Computed values

With transition-state theory on optB88-vdW//r2SCAN+rVV10, we obtain for the reaction OH* + CF3C2H4SH → C3H4F3S* + H2O on OH-terminated amorphous SiO2 (4.1 OH nm⁻²) (in-plane cell area 1.45 nm², pressure of the gas 10 Pa) (remark: r2SCAN+rVV10 missed its lab check on sticking probabilities; an unconfirmed saddle; one patch of a glass that a learned potential made; the slab has a lower form; with estimated vibrations) an Arrhenius activation energy at 250 °C, relative to the adsorbed state of 1.42 eV, a log10 of the first-order rate constant for reaction of the adsorbed species, in s⁻¹, at 250 °C of -1.7, a log10 of the backward rate constant (s⁻¹) at 250 °C of 9.1 and a log10 of the reaction probability at 250 °C of -10.9.